Crystal	Symmetry	Functional	Elastic shear modulus [GPa]	Tensile modulus [GPa]
CsAsF₆	#166	r²SCAN	6	15